formula  system  theory  remark  coverage-averaged reaction energy, 0 → this coverage [eV]
Ru(10-10) surface carrying 1.1 adsorbed iodine atoms per nm², with no termination before adsorption  reaction HI(g) → I(surface) + 1/2 H2(g), 0.92 nm² cell  RPBE//r²SCAN+rVV10  r2SCAN+rVV10 missed its lab check; r2SCAN+rVV10's magnetism here may be an artefact  -1.87
Cl-saturated Ge(111) (one Cl bonded to each top Ge atom) after 1.6 Cl per nm² has been adsorbed  reaction Cl(g) → Cl(surface), 1.25 nm² cell  RPBE//r²SCAN+rVV10  r2SCAN+rVV10 missed its lab check on metals; a rebuilt layer, which a real surface needn't reach  -1.45